Computed values

W2Te3 [P-1] was studied in r²SCAN+rVV10, where its formation enthalpy equals -0.03 eV per atom.
MgMnV(PO4)2F2 [P-1] was studied in r²SCAN+U, where its formation enthalpy equals -2.70 eV per atom.
Within r²SCAN, rubidium silver oxide (Rb3AgO) [No. 221] is found to have a formation enthalpy of -0.58 eV per atom.
Within r²SCAN, calcium hafnium oxide (CaHfO) [No. 8] is found to have a formation enthalpy of -2.10 eV per atom.
molybdenum cobalt arsenide (Mo2CoAs3) [No. 12] was studied in r²SCAN+rVV10, where its formation enthalpy equals -0.16 eV per atom.
gadolinium zinc oxide (GdZn3O4) [No. 164] was studied in r²SCAN, where its formation enthalpy equals -1.87 eV per atom.
BaF2MoO3 [No. 2] was studied in HSE, where its formation enthalpy equals -2.79 eV per atom.
Cu2GeO6Zr [No. 13] was studied in r²SCAN, where its formation enthalpy equals -1.94 eV per atom.